Calculated properties

Calculations on the (0 0 1) surface of tetragonal strontium magnesium tungsten oxide Sr$_{2}$MgWO$_{6}$ (#87) (a half-occupied layer of Sr$_{2}$O$_{2}$ termination above MgWO$_{4}$) with r²SCAN yield a surface energy γ of 1.4 J m⁻².

Calculations on FrPb2F5 (I4/mmm) with r2SCAN+rVV10 yield a mean atomic volume of 19 Å3/atom.

With r²SCAN, we obtain for a chemically disordered alloy of Mn$_{0.25}$Cr$_{0.75}$Si (#198) a mean atomic volume of 12 Å3/atom.

With r2SCAN+rVV10, we obtain for the (1 3 0) surface of orthorhombic barium palladium sulfide BaPdS$_{2}$ (#63) (S termination above BaS, from the bulk band edges) an electron affinity (EA) of 4.1 eV.

Calculations on trigonal LiScP$_{2}$S$_{6}$ (#163) with r2SCAN+rVV10 yield a layer strain upon isolation from the bulk of 0.0 %, a repeat distance per layer in the bulk of 6.43 Å and a d$_{min}$ (interlayer, atom to atom) of 3.77 Å.

Calculations on the (1 1 0) surface of orthorhombic tin oxide SnO (#64) (O termination above Sn, pattern: 1 of 2 that end so, from the bulk band edges) with r2SCAN+rVV10 yield an E$_{vac}$ − E$_{VBM}$ of 5.0 eV. In experiments on SnO (P4/nmm), the ionisation energy is 4.65 eV (film, p-type, measured in air, photoelectron spectroscopy in air).

With r²SCAN, we obtain for the (0 0 1) surface of monoclinic Pr(HF)(BF$_{4}$)$_{2}$F (#11) (a half-occupied layer of F termination above F, from the bulk band edges) (remark: 4f levels left out) an electron affinity (EA) of 2.8 eV.

Calculations on the (001) surface of RuIn3 (P42/mnm) (ending in half a plane of In over RuIn, from the bulk band edges) with r²SCAN yield an E$_{vac}$ − E$_{VBM}$ of 4.4 eV.

With r²SCAN, we obtain for the (1 1 0) surface of tetragonal tungsten boride W$_{3}$B$_{2}$ (#127) (a half-occupied layer of B termination above W) a WF of 5.1 eV.

With r2SCAN+rVV10, we obtain for the C6H4AgN5 (021) surface (P-1, No. 2) (terminated by 2 H (out of AgCNH2) over C2N (out of C3N2H), a half layer of N, a half layer of C, a half layer of N, CNH (out of C3N2H), AgCN (out of AgCNH2) and H, from the bulk band edges) an electron affinity (EA) of 2.6 eV.

Calculations on hydrogen at an interstitial site in monoclinic CsTeSe$_{3}$ (#14) (under the most favorable growth conditions for the defect) with r2SCAN+rVV10 with HSE06 band edges (remark: further charges may be stable) yield a formation energy with the Fermi level at midgap of 1.07 eV.

With r2SCAN with HSE06 band edges, we obtain for an oxygen vacancy in monoclinic strontium bismuth scandium oxide Sr$_{2}$BiScO$_{6}$ (#14) (site 4e, (x, y, z) = (0.25, 0.71, 0.04), μ limit with the lowest defect E$_{form}$) (remark: further charges may be stable) a defect formation energy at the valence band maximum (q = +2) of -2.58 eV, a defect formation energy at the valence band maximum (q = +1) of -0.67 eV and a defect formation energy at the valence band maximum (q = 0) of 1.30 eV.

Calculations on substitutional chlorine on the oxygen site in tetragonal titanium tin oxide TiSn$_{2}$O$_{4}$ (#135) (Wyck. 8h, x/a = 0.1, y/b = 0.62, z/c = 0, allowed chemical potentials that minimize the defect's E$_{f}$) with r2SCAN with HSE06 band edges yield a formation energy with the Fermi level at midgap of 1.22 eV.

Calculations on the magnesium self-interstitial in orthorhombic magnesium zinc selenide MgZnSe$_{2}$ (#26) (under the most favorable growth conditions for the defect) with r2SCAN+rVV10 with HSE06 band edges (remark: further charges may be stable) yield a formation energy with the Fermi level at midgap of 1.34 eV.

With r²SCAN, we obtain for HfCuGe2 (P4/nmm) a formation energy from the elements of -0.4 eV/atom.

Calculations on substitutional strontium on the cesium site in tetragonal cesium zinc hydride Cs$_{3}$ZnH$_{5}$ (#140) (lattice site 8h, frac. coords 0.18 0.68 0, host decomposition products as atomic reservoirs) with r2SCAN with HSE06 band edges yield a formation energy with the Fermi level at midgap of 0.23 eV.

Calculations on N on O's site in Ca2SnO4 (Pbam) (site 4g at 0.23 0.05 0) with HSE06 yield a trap level E$_{t}$ − E$_{v}$ (+3/+2) of 0.99 eV, a trap depth E$_{c}$ − E$_{t}$ (+3/+2) of 3.55 eV, a trap level E$_{t}$ − E$_{v}$ (0/-1) of 2.52 eV and a trap depth E$_{c}$ − E$_{t}$ (0/-1) of 2.01 eV.

With r2SCAN with HSE06 band edges, we obtain for monoclinic K$_{3}$Cd$_{2}$SbO$_{6}$ (#12) a p-type pinning level above the valence band edge of 0.54 eV and an n-type doping limit below the CBM of -0.10 eV.

With r²SCAN, we obtain for the (1 1 0) surface of antiperovskite Y$_{3}$AlC (a half-occupied layer of Y termination above YAlC) an outward displacement of the outermost Y atoms relative to the slab centre of -0.47 Å.

Calculations on the (0 0 1) surface of monoclinic magnesium zinc oxide MgZn$_{7}$O$_{8}$ (#8) (MgZnO$_{2}$ termination above Zn$_{2}$O$_{2}$, from the bulk band edges) with r²SCAN yield an E$_{vac}$ − E$_{VBM}$ of 5.6 eV.

With r2SCAN+rVV10, we obtain for the (2 1 0) surface of tetragonal magnesium cadmium sulfide MgCd$_{4}$S$_{5}$ (#82) (MgCd$_{4}$S$_{5}$ termination above MgCd$_{4}$S$_{5}$, from the bulk band edges) an E$_{vac}$ − E$_{VBM}$ of 6.4 eV.

With r2SCAN+rVV10 with HSE06 band edges, we obtain for a strontium vacancy in monoclinic SrSeO$_{3}$ (#14) an unpaired electron number in the q = +2 state of 2, an unpaired electron number in the q = -1 state of 1 and an unpaired electron number in the q = -2 state of 0.00.

With r2SCAN with HSE06 band edges, we obtain for substitutional zirconium on the samarium site in monoclinic CsSm(CO$_{3}$)$_{2}$ (#15) (under the most favorable growth conditions for the defect) a defect formation energy at the valence band maximum (q = +1) of -2.34 eV, a defect formation energy at the valence band maximum (q = 0) of 1.96 eV and a defect formation energy at the valence band maximum (q = -1) of 8.04 eV.

Calculations on substitutional praseodymium on the cadmium site in cubic cadmium zinc sulfide Cd$_{3}$ZnS$_{4}$ (#215) with r2SCAN with HSE06 band edges (remark: 4f levels left out) yield a trap level E$_{t}$ − E$_{v}$ (+1/0) of 2.30 eV and a trap depth E$_{c}$ − E$_{t}$ (+1/0) of 0.03 eV.